DFT results

With harmonic transition-state theory on r²SCAN+rVV10//rev-vdW-DF2, we obtain for SiH3Cl(ads) → SiH2Cl(ads) + H(ads) on Si-terminated tetragonal MoSi2(112), PF3-precovered at 4.0 nm⁻² (simulation cell of 1.24 nm² in the surface plane) (remark: the same calculation in rev-vdW-DF2 missed its lab check on clean surfaces' barriers; an adsorbed state may be short-lived; the layer has a lower arrangement that the search missed; the search may have missed a lower arrangement of the layer) a log10 of the forward rate constant in s⁻¹ (200 °C) of 7.3, a log10 of the forward rate constant in s⁻¹ (300 °C) of 8.0 and a log10 of the forward rate constant in s⁻¹ (400 °C) of 8.5.